Crystal & Case & Functional & Remark & Segregation energy, E(Si at this site) − E(Si at slab center) [eV per Si] \\
\hline
a free-standing (101) film of 6 cation layers cut from tetragonal (P42/nmc) Hf0.5Zr0.5O2 & indexed on a 3.6 × 3.6 × 5.2 Å cell, Hf and Zr in alternate planes, with 2 H2O taken up on each face, doped with 1 Si for Hf per 45 Å² cell, dopants in the second cation layer at the face with the higher vacuum level before doping & r2SCAN+rVV10 & this method missed its lab check & -0.403 \\
a free-standing (111) film of 6 cation layers cut from polar orthorhombic (Pca21) HfO2 & polar axis c, with 1 × (OH⁻ added on the positive face and H⁺ added on the negative face), doped with 1 Si for Hf per 45 Å² cell, dopants in the outermost cation layer at the polarization's negative face & PBEsol on r2SCAN+rVV10 geometries & the same calculation in r2SCAN+rVV10 missed its lab check; includes a lasting rearrangement of the host & -1.229 \\